[r2SCAN] rhombohedral ScPdCu3Ni (R3m, No. 160), +0.5% biaxial strain in the (0001) plane: density of states within about 0.2 eV of the Fermi level = 0.415 states/eV per atom, energy relative to the unstrained cell = 0.521 meV/atom, mean in-plane stress, positive in tension = 1.301 GPa
[HSE06] tetragonal Al3BiTe2 (I4/mmm, No. 139), on the lattice of In3BiTe2: density of states within about 0.2 eV of the Fermi level = 0.348 states/eV per atom
[AM05] cubic Y6In2O (Fm-3m, No. 225): density of states within about 0.2 eV of the Fermi level = 0.843 states/eV per atom
[PBEsol] monoclinic Ba2LaIrO6 (C2/m, No. 12): density of states within about 0.2 eV of the Fermi level = 0.380 states/eV per atom, spin polarisation near the Fermi level = -80.21 %, largest spin moment on one atom = 1.125 μB
[PBEsol] trigonal Nb3Co3Cu4 (P3m1, No. 156): density of states within about 0.2 eV of the Fermi level = 0.907 states/eV per atom, spin polarisation near the Fermi level = -40.82 %, largest spin moment on one atom = 1.653 μB
[GFN1-xTB (tight binding)] monoclinic ordered Ge0.8Si0.2C (Cm, No. 8): density of states within about 0.2 eV of the Fermi level = 0.104 states/eV per atom
[LAK] trigonal ordered ReSe1.5Te0.5 (P3m1, No. 156): density of states within about 0.2 eV of the Fermi level = 0.957 states/eV per atom
[HSE06] rhombohedral AgCu (R-3m, No. 166): density of states within about 0.2 eV of the Fermi level = 0.230 states/eV per atom, mean Fermi velocity = 15.36 10⁵ m/s
[HSEsol] orthorhombic CaIrPb2 (Cmcm, No. 63), +2% biaxial strain in the (001) plane, other dimensions held: density of states within about 0.2 eV of the Fermi level = 0.404 states/eV per atom, energy relative to the unstrained cell = 9.526 meV/atom, mean in-plane stress, positive in tension = 3.107 GPa
[PBEsol] tetragonal CaPt2Al (P4/mmm, No. 123): density of states within about 0.2 eV of the Fermi level = 0.399 states/eV per atom, shear modulus (Hill average) = 50.22 GPa, Young's modulus (Hill average) = 133.0 GPa, elastic constant C11 = 158.4 GPa, elastic constant C12 = 93.91 GPa, elastic constant C13 = 108.0 GPa
[SCAN+rVV10] tetragonal Ti2Fe (I4/mmm, No. 139), +1.5% biaxial strain in the (110) plane: density of states within about 0.2 eV of the Fermi level = 1.104 states/eV per atom, mean Fermi velocity = 2.547 10⁵ m/s
[LDA] body-centered cubic Nb: density of states within about 0.2 eV of the Fermi level = 1.480 states/eV per atom, mean Fermi velocity = 5.769 10⁵ m/s, Young's modulus (Hill average) = 66.03 GPa, elastic constant C11 = 273.3 GPa, elastic constant C12 = 150.9 GPa, elastic constant C44 = 10.13 GPa; vs observed: Young's modulus 104.9 GPa (bcc, polycrystal, 298 K), C11 253 GPa (bcc), C12 135 GPa (bcc), C44 28.7 GPa (bcc, 298 K)
[PBEsol] ZnNi5 (Cmmm): density of states within about 0.2 eV of the Fermi level = 1.251 states/eV per atom, spin polarisation near the Fermi level = -58.59 %, largest spin moment on one atom = 0.436 μB
[WC] trigonal AgAuCu3In (P3m1, No. 156): density of states within about 0.2 eV of the Fermi level = 0.288 states/eV per atom
[PBEsol] monoclinic Ti2CoSb (P21/m, No. 11), on the lattice of Zr2CoSb: density of states within about 0.2 eV of the Fermi level = 0.907 states/eV per atom, shear modulus (Hill average) = 34.86 GPa, Young's modulus (Hill average) = 85.62 GPa, Poisson's ratio (Hill average) = 0.228, longitudinal speed of sound in a polycrystal = 4.068 km/s, transverse speed of sound in a polycrystal = 2.414 km/s
[PBEsol] Hf3Zr5Zn2 (Amm2), on the lattice of Hf3Ti5Zn2: density of states within about 0.2 eV of the Fermi level = 0.829 states/eV per atom
[LDA] tetragonal V5Te2 (I4/mmm, No. 139): density of states within about 0.2 eV of the Fermi level = 0.992 states/eV per atom
[LDA] cubic RhCoAl2 (Fm-3m, No. 225): density of states within about 0.2 eV of the Fermi level = 0.381 states/eV per atom, mean Fermi velocity = 3.971 10⁵ m/s
[rMS-RPBEl] HfFePd6 (P4/mmm), -2.4% biaxial strain in the (001) plane, other dimensions held: density of states within about 0.2 eV of the Fermi level = 0.453 states/eV per atom, spin polarisation near the Fermi level = -12.52 %, largest spin moment on one atom = 3.452 μB
[r2SCAN] tetragonal ordered Mn3Si0.5Ge0.5C (I-42m, No. 121), +1% biaxial strain in the (001) plane: density of states within about 0.2 eV of the Fermi level = 0.423 states/eV per atom, spin polarisation near the Fermi level = -12.24 %, largest spin moment on one atom = 3.155 μB, energy relative to the unstrained cell = 3.144 meV/atom, mean in-plane stress, positive in tension = 4.031 GPa
[PBEsol+U] cubic DyAuPd4 (F-43m, No. 216): density of states within about 0.2 eV of the Fermi level = 1.727 states/eV per atom, spin polarisation near the Fermi level = -57.31 %, largest spin moment on one atom = 4.597 μB
[r2SCAN] tetragonal Ni3Ga (I4/mmm, No. 139): density of states within about 0.2 eV of the Fermi level = 1.291 states/eV per atom, mean Fermi velocity = 1.835 10⁵ m/s
[PBEsol] orthorhombic MnRhIr6 (Fmmm, No. 69) (remark: doubtful): density of states within about 0.2 eV of the Fermi level = 1.019 states/eV per atom
[HISS] orthorhombic Sr2LiAuIn4 (Amm2, No. 38): density of states within about 0.2 eV of the Fermi level = 0.308 states/eV per atom
[r2SCAN] tetragonal Sr2Zn3Al5 (P-4m2, No. 115), -3% biaxial strain in the (110) plane (remark: doubtful): density of states within about 0.2 eV of the Fermi level = 0.321 states/eV per atom
[r2SCAN] orthorhombic TiSi (Cmmm, No. 65): density of states within about 0.2 eV of the Fermi level = 0.512 states/eV per atom, mean Fermi velocity = 4.607 10⁵ m/s
[r2SCAN-L] FePdAs (P4/nmm): density of states within about 0.2 eV of the Fermi level = 0.593 states/eV per atom, spin polarisation near the Fermi level = -44.40 %, largest spin moment on one atom = 1.395 μB
[optB88-vdW] orthorhombic ordered ZnGa0.5In0.5 (Pmma, No. 51), on the lattice of Zn2GaAl: density of states within about 0.2 eV of the Fermi level = 0.299 states/eV per atom
[revTPSS] tetragonal Ti2Rh (I4/mmm, No. 139): density of states within about 0.2 eV of the Fermi level = 0.462 states/eV per atom, mean Fermi velocity = 4.140 10⁵ m/s
[PBEsol] tetragonal VWMoMn (P42/mmc, No. 131), +1% uniaxial strain along [001]: density of states within about 0.2 eV of the Fermi level = 0.495 states/eV per atom, energy relative to the unstrained cell = 1.782 meV/atom, uniaxial stress, positive in tension = 4.225 GPa
[BLYP] cubic Ba2HfNbO6 (Fm-3m, No. 225): density of states within about 0.2 eV of the Fermi level = 0.240 states/eV per atom
[PBEsol] monoclinic Ta5Cr2 (C2/m, No. 12): density of states within about 0.2 eV of the Fermi level = 0.975 states/eV per atom, shear modulus (Hill average) = 64.02 GPa, Young's modulus (Hill average) = 175.1 GPa, Poisson's ratio (Hill average) = 0.367, longitudinal speed of sound in a polycrystal = 4.496 km/s, transverse speed of sound in a polycrystal = 2.058 km/s